Simulation summary

Si₂Cl₆/t-MoSi₂(112) (Si-terminated) by rev-vdW-DF2 (remark: this method missed its lab check on binding energies) → free energy of adsorption with harmonic vibrational contributions at 200 °C and 10 Pa 0.73 eV, free energy of adsorption with harmonic vibrational contributions at 300 °C and 10 Pa 0.99 eV, free energy of adsorption with harmonic vibrational contributions at 400 °C and 10 Pa 1.24 eV
HCN/TiSi(210) (Si termination, lattice parameters b < c < a) by r2SCAN+rVV10//rev-vdW-DF2 (remark: the same calculation in rev-vdW-DF2 missed its lab check on binding energies) → free energy of adsorption with harmonic vibrational contributions at 200 °C and 10 Pa -0.66 eV, free energy of adsorption with harmonic vibrational contributions at 300 °C and 10 Pa -0.40 eV, free energy of adsorption with harmonic vibrational contributions at 400 °C and 10 Pa -0.14 eV
BH3 adsorbed on Ru(0001) by rev-vdW-DF2 (remark: this method missed its lab check on binding energies) → free energy of adsorption with harmonic vibrational contributions at 200 °C and 10 Pa -1.82 eV, free energy of adsorption with harmonic vibrational contributions at 300 °C and 10 Pa -1.57 eV, free energy of adsorption with harmonic vibrational contributions at 400 °C and 10 Pa -1.32 eV
AlHI₂ on the Al-terminated (001) surface of θ-phase CuAl₂ by optB88-vdW//rev-vdW-DF2 (remark: the same calculation in rev-vdW-DF2 missed its lab check on binding energies) → free energy of adsorption with harmonic vibrational contributions at 200 °C and 10 Pa -0.70 eV, free energy of adsorption with harmonic vibrational contributions at 300 °C and 10 Pa -0.43 eV, free energy of adsorption with harmonic vibrational contributions at 400 °C and 10 Pa -0.16 eV
AlHCl₂ adsorbed on the Al/Ni-terminated NiAl(110) surface by rev-vdW-DF2 (remark: this method missed its lab check on binding energies) → free energy of adsorption with harmonic vibrational contributions at 200 °C and 10 Pa -0.65 eV, free energy of adsorption with harmonic vibrational contributions at 300 °C and 10 Pa -0.39 eV, free energy of adsorption with harmonic vibrational contributions at 400 °C and 10 Pa -0.14 eV
Si-terminated Mo₃Si(110) with an adsorbed Cl atom by RPBE//rev-vdW-DF2 (remark: the same calculation in rev-vdW-DF2 missed its lab check on binding energies) → free energy of adsorption with harmonic vibrational contributions at 200 °C and 10 Pa -1.89 eV, free energy of adsorption with harmonic vibrational contributions at 300 °C and 10 Pa -1.69 eV, free energy of adsorption with harmonic vibrational contributions at 400 °C and 10 Pa -1.48 eV
adsorbed TaCl₄ on Si-terminated TaSi₂(101̄2) by rev-vdW-DF2 (remark: this method missed its lab check on binding energies; some starts fell apart, so it may be short-lived) → free energy of adsorption with harmonic vibrational contributions at 200 °C and 10 Pa -1.12 eV, free energy of adsorption with harmonic vibrational contributions at 300 °C and 10 Pa -0.83 eV, free energy of adsorption with harmonic vibrational contributions at 400 °C and 10 Pa -0.54 eV
MoCl₄(ads) on Mo(321) by rev-vdW-DF2 (remark: this method missed its lab check on binding energies; some starts fell apart, so it may be short-lived) → free energy of adsorption with harmonic vibrational contributions at 200 °C and 10 Pa -4.56 eV, free energy of adsorption with harmonic vibrational contributions at 300 °C and 10 Pa -4.28 eV, free energy of adsorption with harmonic vibrational contributions at 400 °C and 10 Pa -4.00 eV
CH3OH adsorbed on Rh(211) by rev-vdW-DF2 (remark: this method missed its lab check on binding energies) → free energy of adsorption with harmonic vibrational contributions at 200 °C and 10 Pa 0.34 eV, free energy of adsorption with harmonic vibrational contributions at 300 °C and 10 Pa 0.57 eV, free energy of adsorption with harmonic vibrational contributions at 400 °C and 10 Pa 0.79 eV
Al(C2H5)2Cp adsorbed on Al/Co-terminated CoAl(110) by optB88-vdW//rev-vdW-DF2 (remark: the same calculation in rev-vdW-DF2 missed its lab check on binding energies) → free energy of adsorption with harmonic vibrational contributions at 200 °C and 10 Pa -1.20 eV, free energy of adsorption with harmonic vibrational contributions at 300 °C and 10 Pa -0.86 eV, free energy of adsorption with harmonic vibrational contributions at 400 °C and 10 Pa -0.52 eV
CH₂CO(ads) on Cu(111) by optB88-vdW//rev-vdW-DF2 (remark: the same calculation in rev-vdW-DF2 missed its lab check on binding energies) → free energy of adsorption with harmonic vibrational contributions at 200 °C and 10 Pa 0.72 eV, free energy of adsorption with harmonic vibrational contributions at 300 °C and 10 Pa 0.94 eV, free energy of adsorption with harmonic vibrational contributions at 400 °C and 10 Pa 1.16 eV
SiCl2(CH3)2 adsorbed on Ir(111) by rev-vdW-DF2 (remark: this method missed its lab check on binding energies) → free energy of adsorption with harmonic vibrational contributions at 200 °C and 10 Pa 0.64 eV, free energy of adsorption with harmonic vibrational contributions at 300 °C and 10 Pa 0.88 eV, free energy of adsorption with harmonic vibrational contributions at 400 °C and 10 Pa 1.12 eV
HCN adsorbed on the Co/Si-terminated CoSi₂(110) surface by rev-vdW-DF2 (remark: this method missed its lab check on binding energies) → free energy of adsorption with harmonic vibrational contributions at 200 °C and 10 Pa -0.19 eV, free energy of adsorption with harmonic vibrational contributions at 300 °C and 10 Pa 0.07 eV, free energy of adsorption with harmonic vibrational contributions at 400 °C and 10 Pa 0.33 eV
C2H4 adsorbed on Si-terminated ZrSi2(021) (axes c < a < b) by optB88-vdW//rev-vdW-DF2 (remark: the same calculation in rev-vdW-DF2 missed its lab check on binding energies) → free energy of adsorption with harmonic vibrational contributions at 200 °C and 10 Pa 0.06 eV, free energy of adsorption with harmonic vibrational contributions at 300 °C and 10 Pa 0.32 eV, free energy of adsorption with harmonic vibrational contributions at 400 °C and 10 Pa 0.58 eV
adsorbed Nb(CH₃O)₅ on Si-terminated NbSi₂(101̄2) by rev-vdW-DF2 (remark: this method missed its lab check on binding energies) → free energy of adsorption with harmonic vibrational contributions at 200 °C and 10 Pa -0.64 eV, free energy of adsorption with harmonic vibrational contributions at 300 °C and 10 Pa -0.26 eV, free energy of adsorption with harmonic vibrational contributions at 400 °C and 10 Pa 0.11 eV
CH₃CN(ads) on Ni(111) by RPBE//rev-vdW-DF2 (remark: the same calculation in rev-vdW-DF2 missed its lab check on binding energies) → free energy of adsorption with harmonic vibrational contributions at 200 °C and 10 Pa 0.70 eV, free energy of adsorption with harmonic vibrational contributions at 300 °C and 10 Pa 0.96 eV, free energy of adsorption with harmonic vibrational contributions at 400 °C and 10 Pa 1.21 eV
Al(CH3)2Cl adsorbed on Al-terminated RuAl(100) by RPBE//rev-vdW-DF2 (remark: the same calculation in rev-vdW-DF2 missed its lab check on binding energies) → free energy of adsorption with harmonic vibrational contributions at 200 °C and 10 Pa 0.56 eV, free energy of adsorption with harmonic vibrational contributions at 300 °C and 10 Pa 0.86 eV, free energy of adsorption with harmonic vibrational contributions at 400 °C and 10 Pa 1.14 eV
surface ring cyclo[C(CH₃)(SiI₃)CHCHCHCH] on Si-terminated PtSi(011) (in the setting with b < a < c) by optB88-vdW//rev-vdW-DF2 (remark: the same calculation in rev-vdW-DF2 missed its lab check on binding energies) → free energy of adsorption with harmonic vibrational contributions at 200 °C and 10 Pa -0.30 eV, free energy of adsorption with harmonic vibrational contributions at 300 °C and 10 Pa 0.03 eV, free energy of adsorption with harmonic vibrational contributions at 400 °C and 10 Pa 0.36 eV
CH3CH(CH3)OH adsorbed on N/Ti-terminated TiN(100) by rev-vdW-DF2 (remark: this method missed its lab check on binding energies) → free energy of adsorption with harmonic vibrational contributions at 200 °C and 10 Pa 0.44 eV, free energy of adsorption with harmonic vibrational contributions at 300 °C and 10 Pa 0.69 eV, free energy of adsorption with harmonic vibrational contributions at 400 °C and 10 Pa 0.94 eV
Cl_ad on Co(0001) by RPBE//rev-vdW-DF2 (remark: the same calculation in rev-vdW-DF2 missed its lab check on binding energies) → free energy of adsorption with harmonic vibrational contributions at 200 °C and 10 Pa -2.18 eV, free energy of adsorption with harmonic vibrational contributions at 300 °C and 10 Pa -1.97 eV, free energy of adsorption with harmonic vibrational contributions at 400 °C and 10 Pa -1.77 eV
TaF₃ adsorbed on the N-terminated (101̄1) surface of ε-TaN by RPBE//rev-vdW-DF2 (remark: the same calculation in rev-vdW-DF2 missed its lab check on binding energies) → free energy of adsorption with harmonic vibrational contributions at 200 °C and 10 Pa -2.32 eV, free energy of adsorption with harmonic vibrational contributions at 300 °C and 10 Pa -2.05 eV, free energy of adsorption with harmonic vibrational contributions at 400 °C and 10 Pa -1.77 eV
Al(CH3)2F adsorbed on W(110) by rev-vdW-DF2 (remark: this method missed its lab check on binding energies; a bond is so stretched that an adsorbate may be little more than its pieces; some starts fell apart, so it may be short-lived) → free energy of adsorption with harmonic vibrational contributions at 200 °C and 10 Pa -0.57 eV, free energy of adsorption with harmonic vibrational contributions at 300 °C and 10 Pa -0.27 eV, free energy of adsorption with harmonic vibrational contributions at 400 °C and 10 Pa 0.02 eV
atomic Cl adsorbed on Si-terminated C54-TiSi2(111) by rev-vdW-DF2 (remark: this method missed its lab check on binding energies) → free energy of adsorption with harmonic vibrational contributions at 200 °C and 10 Pa -2.32 eV, free energy of adsorption with harmonic vibrational contributions at 300 °C and 10 Pa -2.12 eV, free energy of adsorption with harmonic vibrational contributions at 400 °C and 10 Pa -1.91 eV
Al(acac)(CH3)2 adsorbed on Al/Sc-terminated Al3Sc(111), acac: acetylacetonate by optB88-vdW//rev-vdW-DF2 (remark: the same calculation in rev-vdW-DF2 missed its lab check on binding energies) → free energy of adsorption with harmonic vibrational contributions at 200 °C and 10 Pa -0.11 eV, free energy of adsorption with harmonic vibrational contributions at 300 °C and 10 Pa 0.22 eV, free energy of adsorption with harmonic vibrational contributions at 400 °C and 10 Pa 0.54 eV